Computed values

| Crystal | Symmetry | Case | Theory | Remark | Calculated bandgap energy [eV] |
|---|---|---|---|---|---|
| V₆Fe₇(101̄1) | R3̄m, rhombohedral | 7.8 Å slab | r2SCAN meta-GGA | doubtful | 0.0 |